r²SCAN gives an In atom (bonded to 6 O at 2.10 to 2.27 Å) in amorphous InGaZnO4 (defect-free, quenched sample 8) (remark: such values missed their lab check, which had only other elements; a learned potential made the glass; the sign means little, as η is near 1) a QCC C_Q for In-115 of -148 MHz and a η_Q of 0.96.